compound; system; theory; remark; net Bader charge of the reacting Nb at the TS [e]; net Bader charge of the reacting F at the TS [e]
α-cristobalite SiO2(101) with a single-silanol surface concentration of 4.9 × 10¹⁴ cm⁻²; "reaction O-NbF4* + H2O → O-NbF3(OH)* + HF (co-reactant's ligand exchange; following O-H* + NbF5 → O-NbF4* + HF; the grafted Nb is bonded to one O and one OH of the surface), 1.63 nm² supercell"; r2SCAN+rVV10; charges from the smooth valence density; 3.03; -0.77